monoclinic BaSr3Mg2As4 (space group Cm) (+0.75% strain applied along the [001] axis) was studied in r²SCAN, where its volume per atom equals 30.0 A^3/atom. Within HSE12, Ta5Rh (space group P4/mmm) (remark: without LO-TO splitting) is found to have a top zone-centre optical mode of 197 1/cm.